Computed values

crystal  system  functional  remark  result
Si₃H₈_ad on the CoSi(100) facet terminated by both Co and Si and already bearing CO at a surface density of 3.4 nm⁻²  1.17 nm² of surface per periodic cell  rev-vdW-DF2  it may split as it lands  minimum adsorbate–surface Si–Co distance 2.26 Å; minimum adsorbate–surface H–Co distance 1.51 Å; minimum Si(ads)-Si(surf) bond distance 2.55 Å; minimum adsorbate–surface H–Si distance 1.81 Å; longest Si-H bond length in the adsorbate 1.84 Å; maximum Si-Si bond length within the adsorbate 2.39 Å
SiH₂CH₃ on Si-terminated CoSi₂(111) with 0.7 iPr-DAD nm⁻² preadsorbed  1.49 nm² cell, iPr-dad: 1,4-diisopropyl-1,4-diazabutadiene  rev-vdW-DF2  -  minimum adsorbate–surface Si–Co distance 2.38 Å; minimum Si(ads)-Si(surf) bond distance 2.89 Å; intramolecular C–H bond length of the adsorbed species 1.10 Å; intramolecular C–Si bond length of the adsorbed species 1.90 Å; intramolecular Si–H bond length of the adsorbed species 1.51 Å